First-principles data

crystal, space group, system, method, remark, result
rutile TiO₂ supercell (8 formula units) containing 1 oxygen vacancy and 1 Mg substituting for Ti, -, "lowest arrangement found, (110) film at 0% biaxial strain, space group Cm, the ideal rutile cell's axes a ≤ b", r2SCAN+rVV10, not checked against measurements; for one orientation of the dopants; undoped rutile TiO2 comes out much too soft; includes local shifts around the defects, avg. Ti polar shift ∥ a 0.000 angstrom; average polar displacement of Ti along b 0.000 angstrom; mean Ti polar displacement ⟨uc⟩ 0.090 angstrom
wurtzite AlN, -, "defect pair of the aluminum vacancy and the nitrogen vacancy (V_Al–V_N), in its lowest form at each charge", r²SCAN, not checked against measurements, "relaxation volume ΔV_rel of the 0 charge state 8.1 Å³; biaxial strain coefficient of the formation energy, (001) plane, tensile strain positive, charge state q = 0 -214 meV/%; lowest slope of formation energy vs. tensile strain among defect orientations, uniaxial stress along [100], charge 0 -95 meV/%; strain sensitivity of the defect formation energy under [100] uniaxial tensile stress, signed maximum over orientations (q = 0) -67 meV/%"
Ru(0001) fully covered with fcc-site H, -, "surface Ru atom (bonded to 2 H and 9 Ru, and to O of the adsorbate; 0.1 Å above the adsorbate-free surface's top heavy atom; one of 3 alike) beside reacted O3 (split into H2O2 (with H2 from the slab, on Ru) and O (on Ru)), coverage 0.99 per nm²", PBEsol ΔSCF on r2SCAN+rVV10 geometries, other products may be lower, Ru 3d5/2 core-electron binding energy (CEBE) from EF on a scale anchored to one measured line 280.01 eV; Ru 3d5/2 binding energy shift relative to the substrate peak 0.02 eV
CuAu-type BiNa, -, r2SCAN structure, r2SCAN + SOC, "without dispersion, so weakly bound layers or chains may lie too far apart; the lattice has imaginary phonons at 295 K in one or more functionals", Fermi velocity averaged over the Fermi surface 11.8 ×10⁵ m/s
yttrium-doped wurtzite AlN (8.33% of cation sites), -, "(0001) film at -2% biaxial strain, one quasi-random Al44Y4N48 cell", r2SCAN+rVV10, -, Bader charge of Al (average) 2.50 e; Bader charge of Y (average) 1.96 e; Bader charge of N (average) -2.45 e
(112) slab of tetragonal WSi₂ with one Al atom substituted at the W site 3.1 Å below its Si-terminated surface, -, -, r2SCAN+rVV10 on rescaled rev-vdW-DF2 geometries, the same calculation in rev-vdW-DF2 missed its lab check on pure metals, "substitution energy E_sub (Al on the W site, elemental solid reference states) 2.22 eV; E_seg (vs. equivalent site 5.1 Å deep, negative when this site is preferred) -0.24 eV"
gaseous RuMe⁺, -, "quintet, cation of: methylruthenium", ωB97X-D3(BJ), a ground state's spin is unsure, Ru–C distance 2.021 angstrom
amorphous SiO₂ with 4.1 OH per 100 Å² of surface, -, "reaction O-H* + MoO2Cl2 → O-MoO2Cl* + HCl at a full inhibitor layer of trimethoxy(phenyl)silane (bound by SiPh(OMe)3 + H* → SiC8H11O2* + CH4O; 2.1 per nm²), less one molecule per cell,, 1.45 nm² cell", rev-vdW-DF2//r2SCAN+rVV10, not checked against measurements; one patch of a glass that a learned potential made; the reference layer relaxed to a lower form; the slab has a lower form, "ETS − E(separated reactants) 0.00 eV; energy barrier with respect to the adsorbed state 0.80 eV; reaction energy before product desorption, relative to the separated reactants -0.26 eV; reaction energy to the fully separated products, referenced to the separated reactants 0.08 eV"
molecule of O₂ occupying an interstice in an amorphous oxide of In and Zn in the atomic ratio 1:3, -, "at a site beside a void where it rests at charge -1 as a superoxide ion, with O bonded to Zn at 2.15 Å, Zn at 2.31 Å, and O bonded to Zn at 2.06 Å, Zn at 2.21 Å, Fermi level at the conduction band minimum, against O2 gas", HISS, "a learned potential made the glass; not checked against measurements, and a related check on crystals missed; without dispersion; one site in one model", "E_form, charge state -1 0.11 eV; E_form, charge state -2 -0.56 eV"
α-SnO, P4/nmm, "interstitial chromium (Crᵢ), with the pure elements as reservoirs", HSE, an unsure finite-size correction; a lower state may be missing; a hybrid suits this metal reservoir poorly; not checked against measurements, formation energy with the Fermi level at midgap 1.51 eV; most stable charge state with the Fermi level at midgap 1 e; formation energy at the VBM for charge state +1 1.33 eV; formation energy at the VBM for charge state 0 1.63 eV
a-In–Ga–Zn–O with cation ratio In:Ga:Zn = 2:1:2, -, "O atom (bonded to 2 In and 2 Zn; 3.30 Å from the defect) at an O vacancy holding one H (charge -1; as H on metal; the missing O was bonded to 2 In and 2 Zn; nearest metals In at 2.2 Å, In at 2.2 Å, Zn at 2.5 Å, Zn at 2.9 Å and Zn at 3.0 Å)", r²SCAN, "not checked against measurements; a learned potential made the glass; it may ionize in a larger cell; metals trap two of the electrons, and in HSE06 such forms are almost never as stable as charge +1; includes a lasting rearrangement of the glass; without the cell's charged background, about 0.2 eV higher per unit of positive charge; with the core hole its sign may differ", initial-state O 1s core-level shift (CLS) from the mean O binding energy in the defect-free film 0.05 eV; initial-state ΔBE(O 1s) vs. the same atom without the defect -0.01 eV
tetragonal (P4mm) PbZr₀.₅Ti₀.₅O₃(001) sandwiched between NiO₂-terminated LaNiO₃(001) electrodes under short-circuit conditions, -, "17 cation planes thick, ending in PbO, ordered alloy, cubic perovskite LaNiO3 strained to fit the film, abrupt single-domain model", PBEsol on r2SCAN+rVV10 geometries, "not checked against measurements; the electrode is strained by up to 5.1%; sensitive to spin; carriers spilled into the film in r2SCAN+rVV10, so barriers and fields reflect a pinned band edge, not the interface", out-of-plane electric field E_film (negative if opposed to the polarization P) -3.2 MV/cm
Mo(110)-(2×1) with 0.5 ML of O in threefold hollow sites, -, "C atom (bonded to H, N and C; one of 2 alike) of intact adsorbed pyridine, coverage 0.89 per nm²", r2SCAN ΔSCF on r2SCAN+rVV10 geometries, "its lab check passed, but had no case like this", C 1s core-electron binding energy (CEBE) from EF on a scale anchored to one measured line 285.13 eV
low-density non-crystalline InGaZnO₄ (mass density 4.75 g/cm³), -, "Zn atom (neighbours O at 1.84, 1.87 and 2.00 Å; nearest metal Zn at 2.93 Å), defect-free, quenched sample 8", LAK ΔSCF on r2SCAN geometries, not checked against measurements; a learned potential made the glass, core-electron binding energy shift ΔCEBE of Zn 2p from the Zn mean in the defect-free film 0.47 eV
"dissociative (e,2e) reaction of gas-phase HONO leading to neutral NO₂ and the H⁺ ion", -, parent molecule: nitrous acid, PBE0-D3(BJ)//ωB97X-D3(BJ), -, "Eth (thermochemical, 0 K) 16.67 eV"
tetragonal (P4mm) BaTiO₃(001) sandwiched between short-circuited Cr(001) electrodes, -, "17 cation planes thick, ending in TiO2, bcc Cr strained to fit the film, abrupt single-domain model", r2SCAN+rVV10, not checked against measurements, out-of-plane strain at the film center relative to bulk with the same in-plane lattice parameters -0.8 %; mean bulk cation–anion polar displacement along the out-of-plane direction 0.14 angstrom
N on O's site in amorphous In-Ga-Zn oxide (In:Ga:Zn = 1:2:1), -, mean over sites, r²SCAN, "a learned potential made the glass; not checked against measurements, and a related check on crystals missed; the sites that gave a value needn't be typical", "incorporation energy of ½N₂ into the O vacancy (initial charge 0, final charge -1, Fermi energy at the CBM, negative if exothermic) 0.18 eV; incorporation energy of ½N₂ into the O vacancy (initial charge +2, final charge -1, Fermi energy at the CBM, negative if exothermic) 0.27 eV"
monoclinic (P21/c) ZrO₂ where Al and Si occupy 6.25% and 3.12% of the cation sites and compensating vacancies occupy 1.56% of the O sites, -, "stress-free, one quasi-random Zr29Al2SiO63 cell", HSE, not checked against measurements, mean optical dielectric constant 4.35
"amorphous Si2N2O with 1.7 NH2, 3.4 OH and 3.4 NH per nm²", -, "surface N atom (bonded to 2 H and 2 Si; donating an H bond to Cl, donating an H bond to N; 2.1 Å below the adsorbate-free surface's top heavy atom) beside reacted HCl (split into Cl (with no bond to the surface) and H (on N)), coverage 0.85 per nm²", PBEsol ΔSCF on r2SCAN+rVV10 geometries, "its lab check passed, but had no case like this; one small patch, and a learned potential made the glass; the surface is metastable, as it has a lower form; other products may be lower", "N 1s BE (vs. E_vac of the adsorbate-free surface, one-point calibration to experiment) 404.10 eV; N 1s binding energy shift relative to the substrate peak 1.81 eV"
Ga vacancy near the amorphous Al₂O₃/amorphous InGaZnO₄ interface, -, 0.4 Å into the amorphous InGaZnO4 from interface 1, HSE, one site in one model; one charge is only metastable; the glass itself may hold the carrier; includes a wider rearrangement of the stack; this method missed its lab check, (-1/-2) charge transition level above the VBM of amorphous InGaZnO₄ 2.65 eV
Al₃Ni₂, P3̄m1, "H substituting for Al in an off-center position, the 2d Al site", RPBE + defect scattering theory, not checked against measurements, "average residual resistivity per at.% over crystal directions, dilute limit 9.85 μΩ cm per at.%"
α-PbO₂-type TiO₂ supercell of 8 formula units with 1 Ti replaced by Al and another 1 by Ta, -, "lowest arrangement found, stress-free, space group P1", r2SCAN+rVV10, not checked against measurements; the α-PbO2-type cell's phonons weren't tested, "smallest unit cell dimension 4.541 angstrom; median of the lattice constants a, b and c 4.881 angstrom; longest cell parameter 5.485 angstrom; formula unit volume Vfu 30.39 Å³; maximum displacement from an ideal lattice site 0.13 angstrom"
"scandium- and tantalum-codoped ZrO₂, space group Pbcn (No. 60), cation-site fractions 6.25% Sc and 6.25% Ta", -, "stress-free, one quasi-random Zr28Sc2Ta2O64 cell", r²SCAN, not checked against measurements, energy relative to the polar orthorhombic Pca2_1 phase 51.9 meV per formula unit
"fluorinated (010)-oriented beta-phase Ga₂O₃, fluorine areal density 11.6×10¹⁴ cm⁻²", -, "ligand transfer F* + GeCl4 → Cl* + GeFCl3, which hands Cl to a top Ga atom (originally bonded to 3 F and 2 O), 1.37 nm² cell", transition-state theory on HSE06-D3(BJ)//r2SCAN+rVV10, "r2SCAN+rVV10 missed its lab check on barriers; the products lie above the transition state; the surface is metastable, as it has a lower form", "log10 of the rate in s⁻¹ at which a free site reacts over the barrier with the gas at 1 Torr, 150 °C 2.9; log10 of the rate in s⁻¹ at which a free site reacts over the barrier with the gas at 1 Torr, 250 °C 2.4; log10 of the rate in s⁻¹ at which a free site reacts over the barrier with the gas at 1 Torr, 350 °C 2.0; log10 k_ads→TS (s⁻¹) at 150 °C, adsorbed state as reactant 6.6; log10 k_ads→TS (s⁻¹) at 250 °C, adsorbed state as reactant 7.8; log10 k_ads→TS (s⁻¹) at 350 °C, adsorbed state as reactant 8.5"
amorphous indium gallium zinc oxide (In:Ga:Zn = 1:3:6 in atomic ratio) with interstitial hydrogen, -, 154-atom sample no. 7, HSE06 + transition-state theory with r2SCAN prefactors, "a learned potential made the glass; the activation energy is too high, to judge by measurements", "activation energy for defect diffusion (charge +1, 100–400 °C) 1.15 eV; log10 of the diffusion pre-exponential factor D0 in cm²/s, charge state +1, 100 to 400 °C -1.2"
Ta2N, P-31m, r2SCAN structure, LAK, -, "specific Sharvin conductance, (0001) plane 0.628 ×10¹⁵ S/m²; specific Sharvin conductance, (101̄0) plane 0.334 ×10¹⁵ S/m²; specific Sharvin conductance, (112̄0) plane 0.342 ×10¹⁵ S/m²; specific Sharvin conductance, (101̄1) plane 0.479 ×10¹⁵ S/m²"
a free-standing (011) film of 8 cation layers cut from polar orthorhombic (Pca21) ZrO2, -, "polar axis c, with 1 × (O replaced by N on the positive face and O replaced by F on the negative face) per 38 Å² cell", r2SCAN+rVV10, not checked against measurements, mean cation q_Bader (cation layer 7 from the +P face) 2.70 e; mean cation q_Bader (cation layer 8 from the +P face) 2.63 e
fcc Ir, Fm-3m, Pd on Ir's site, GGA-PBEsol, this method missed its lab check, relaxation volume 0.4 Å³; slope of the defect formation energy versus biaxial strain in the (111) plane (tensile positive) -13 meV/%; formation energy change per unit tensile strain under [100] uniaxial stress -4 meV/%
antipolar orthorhombic Pbca Hf₀.₅Zr₀.₅O₂ with a cerium cation fraction of 6.25%, -, "clamped to the polar phase's (111) plane at -1% biaxial strain, in its own lowest orientation, one quasi-random Hf15Zr15Ce2O64 cell", r2SCAN+rVV10, -, effective CN of O 3.4; mean bond length at O sites 2.141 angstrom
diamond cubic Si, Fd-3m, Al on Si's site, r²SCAN, -, number of unpaired electrons in the 0 charge state 1; number of unpaired electrons in the -1 charge state 0.0; Al local moment for q = 0 (PAW sphere) 0.02 Bohr magnetons
gaseous SiCl(OH)3, -, name: chlorotrihydroxysilane, binary-encounter-Bethe (BEB) theory on Hartree-Fock orbitals with an ωB97M-V threshold, not checked against measurements, total electron impact ionisation cross-section at 100 eV 10.2 Å²; total electron impact ionisation cross-section at 200 eV 8.56 Å²; total electron impact ionisation cross-section at 500 eV 5.22 Å²; total electron impact ionisation cross-section at 1000 eV 3.21 Å²
non-crystalline CaMgSi₂O₆, -, "reaction Si-O + H2O → Si-OH + H-O of one molecule with one Si-O bond, at one 1.68 Å bond picked as typical, with the attacked Si bonded to 4 O, and the leaving O to 2 Si and 1 Ca at angles of 89° and 124° to the bond", rev-vdW-DF2 on r2SCAN+rVV10 geometries, the same calculation in r2SCAN+rVV10 missed its lab check on reaction energies; a learned potential made the glass; other bonds change too; the search is unsure in glasses with a metal; includes a lasting rearrangement of the glass, ΔEr with respect to the isolated gas molecule and the empty glass host (exothermic if < 0) 0.49 eV